DFT results

We ran DD-PBE0 on an O vacancy holding one H in amorphous In-Mg oxide (In:Mg = 5:1) (EF at the CBM, chemical potentials referenced to ½O2 and ½H2) (remark: a learned potential made the glass; not checked against measurements; only 6 of 12 sites gave a value; some of its traps are shallow in r2SCAN, and may ionise in a larger cell) and found that its standard deviation over sites of the formation energy (charge -1) is 0.82 eV.
We ran HISS on an O vacancy holding one H in amorphous In-Si oxide (In:Si = 14:1) (Fermi level at the conduction band minimum, against ½O2 and ½H2) (remark: a learned potential made the glass; not checked against measurements; some of its traps are shallow in r2SCAN, and may ionise in a larger cell; at some sites another trap is over 1 eV lower) and found that its standard deviation over sites of the formation energy (charge -1) is 1.1 eV.
We ran HSE06 on an O vacancy holding one H in amorphous In-Sn oxide (In:Sn = 9:1) (Fermi level at the conduction band minimum, against ½O2 and ½H2) (remark: a learned potential made the glass; not checked against measurements; some of its traps are shallow in r2SCAN, and may ionise in a larger cell; at some sites another trap is over 1 eV lower) and found that its standard deviation over sites of the formation energy (charge -1) is 1.1 eV.
We ran HSE06 on an O vacancy holding one H in amorphous In-Y oxide (In:Y = 5:1) (EF at the CBM, chemical potentials referenced to ½O2 and ½H2) (remark: a learned potential made the glass; not checked against measurements; some of its traps are shallow in r2SCAN, and may ionise in a larger cell) and found that its standard deviation over sites of the formation energy (charge -1) is 0.37 eV.
We ran r²SCAN on interstitial H in non-crystalline In-Nb oxide of metal ratio In:Nb = 5:1 (EF at the CBM, referenced to ½H2) (remark: a learned potential made the glass; not checked against measurements; single trapped electrons weren't searched, and may be lower in hybrids; some of its traps are shallow in r2SCAN, and may ionise in a larger cell) and found that its standard deviation over sites of the formation energy (charge -1) is 0.41 eV.
When an O vacancy in amorphous In-Ge oxide (In:Ge = 5:1) (Fermi level at the conduction band minimum, against ½O2) is calculated with DD-PBE0 (remark: a learned potential made the glass; not checked against measurements), the standard deviation over sites of the formation energy (charge +2) is 0.69 eV.
We ran HSE06 (relaxed in HSE06) on an O vacancy holding one H in amorphous Ga-Zn oxide (Ga:Zn = 5:1) (EF at the CBM, chemical potentials referenced to ½O2 and ½H2) (remark: a learned potential made the glass; not checked against measurements; at some sites another trap is over 1 eV lower) and found that its standard deviation over sites of the formation energy (charge -1) is 0.42 eV.
We ran HSE06 (relaxed in HSE06) on V_O in a-In-Ga-Zn-O (In:Ga:Zn = 2:1:2) (EF at the CBM, referenced to ½O2) (remark: a learned potential made the glass; not checked against measurements) and found that its standard deviation over sites of the formation energy (charge +2) is 0.57 eV.
We ran HISS on oxygen vacancy in amorphous In–W–O (In:W = 14:1) (EF at the CBM, referenced to ½O2) (remark: a learned potential made the glass; not checked against measurements; single trapped electrons weren't searched, and may be lower in hybrids; some of its traps are shallow in r2SCAN, and may ionise in a larger cell; at some sites another trap is over 1 eV lower) and found that its standard deviation over sites of the formation energy (charge 0) is 0.84 eV.
We ran r²SCAN on interstitial F in amorphous In2O3 (Fermi level at the conduction band minimum, against ½F2) (remark: a learned potential made the glass; not checked against measurements) and found that its standard deviation over sites of the formation energy (charge -1) is 0.25 eV.
When H interstitial in amorphous In-Hf-Zn-O (In:Hf:Zn = 3:1:2) (EF at the CBM, referenced to ½H2) is calculated with HISS (remark: a learned potential made the glass; not checked against measurements), the standard deviation over sites of the formation energy (charge +1) is 0.30 eV and the standard deviation over sites of the formation energy (charge -1, counting only the hydride at -1) is 0.41 eV.
When oxygen vacancy in amorphous In–La–O (In:La = 5:1) (EF at the CBM, referenced to ½O2) is calculated with HSE06 (relaxed in HSE06) (remark: a learned potential made the glass; not checked against measurements; some of its traps are shallow in r2SCAN, and may ionise in a larger cell; at some sites another trap is over 1 eV lower), the standard deviation over sites of the formation energy (charge 0) is 0.79 eV.